{"compound": "MoPd12 intermetallic", "space_group": "Im-3, #204", "method": "PET-OMat-S (machine-learned potential)", "polycrystalline shear modulus in the Voigt-Reuss-Hill approximation [GPa]": 46.13, "aggregate Young's modulus Y (VRH) [GPa]": 125.8, "elastic stiffness c11 [GPa]": 231.1, "elastic stiffness c12 [GPa]": 115.8, "elastic stiffness c44 [GPa]": 39.74, "isotropic Poisson ratio (VRH)": 0.364}
{"compound": "fcc Ar", "space_group": "Fm-3m, #225", "system": "(111) plane strained biaxially by +1.6%", "method": "LDA", "hole effective mass mh* harmonically averaged over directions [mₑ]": 1.886, "energy difference ΔE with respect to the unstrained lattice [meV per atom]": 0.654, "mean biaxial stress (tension positive) [GPa]": 0.206}
{"compound": "ordered Hf0.25Zr0.75O2", "space_group": "P-4m2, #115", "method": "GGA-PBEsol", "CBM effective mass [mₑ]": 0.81}
{"compound": "La4RhAg2In", "space_group": "R-3m", "system": "+2% biaxial strain in the (0001) plane", "method": "r²SCAN", "strain along the (0001) plane normal [%]": -1.521}
{"compound": "ordered Ba0.8Sr0.2O", "space_group": "I4/m, #87", "method": "MACE-MPA-0 (machine-learned potential)", "elastic stiffness c44 [GPa]": 35.02, "isotropic Poisson ratio (VRH)": 0.265, "longitudinal sound speed in the polycrystalline material [km/s]": 4.503, "aggregate shear-wave velocity VS [km/s]": 2.547, "Debye temperature (elastic) [K]": 305.7}
{"compound": "aluminum oxide (Al6O)", "space_group": "R-3m, #166", "method": "MACE-MPA-0 (machine-learned potential)", "softest optical mode frequency at q = 0 (negative if unstable) [1/cm]": 83.69}
{"compound": "Sm2Au2In intermetallic", "space_group": "Cmmm, #65", "method": "SOGGA11", "magnetic moment [μ_B/atom]": 2.3}
{"compound": "Br3F", "space_group": "Cmc2_1, #36", "system": "pressurized to 4 GPa", "method": "GLLB-SC", "CBM effective mass [mₑ]": 0.55}
{"compound": "ordered Mg0.25Hg0.75S", "space_group": "R3m, #160", "system": "(0001) biaxial strain, ε∥ = +2.4%, ε⊥ = 0", "method": "MS0", "calculated min. direct gap [eV]": 0.198}
{"compound": "tantalum rhodium boride (TaRh3B)", "space_group": "Pm-3m, #221", "method": "PET-MAD-S 1.6 (machine-learned potential)", "volume per atom [Å³ per atom]": 13}
{"compound": "AgCuHgSnTe4", "space_group": "I-4, #82", "system": "-1.5% [100] uniaxial strain", "method": "r²SCAN", "energy difference ΔE with respect to the unstrained lattice [meV per atom]": 0.662, "stress along the uniaxial loading direction (positive for tension) [GPa]": -0.420}
{"compound": "rutile-type PdF2", "system": "rutile-type starting structure", "method": "rSCAN", "density of electronic states g(E) within roughly 0.2 eV on either side of the Fermi level [states/eV per atom]": 0.852}
{"compound": "Ti2Fe2Rh2GaAl", "space_group": "P-4m2, #115", "method": "r²SCAN", "volume per atom [Å³ per atom]": 13}
{"compound": "Au5Zn", "space_group": "P-62m", "system": "-1.5% uniaxial strain along [0001], other dimensions held", "method": "optB88-vdW", "density of electronic states g(E) within roughly 0.2 eV on either side of the Fermi level [states/eV per atom]": 0.273}
{"compound": "beryllium potassium fluoride (BeK2F4)", "space_group": "I-42m, #121", "method": "SCAN", "ΔHf [eV per atom]": -3.2}
{"compound": "Mg2Zr2PdPtIn2", "space_group": "P-4m2", "method": "PBEsol+DMFT", "largest long-lived d-shell local moment in the paramagnetic state [μ_B]": 0.000, "max. instantaneous d moment [μ_B]": 0.706, "quasiparticle mass renormalisation": 1.004}